Simulation summary

Li6Br2ICl3 (P1) by DFT (r2SCAN) -> CBM effective mass 0.45 m_e
Pd<sub>2</sub>RbCs<sub>3</sub>Te<sub>4</sub> (C2, #5), at a pressure of 2 GPa by hybrid DFT (HSE06) -> theoretical band gap 1.24 eV
Ge<sub>2</sub>Bi<sub>2</sub>S<sub>5</sub> (P-3m1, #164) by revTPSS -> theoretical lowest direct bandgap 0.643 eV
GaInLi<sub>2</sub>Se<sub>4</sub> (I-4, #82) by hybrid DFT (HSE06) -> theoretical band gap 2.85 eV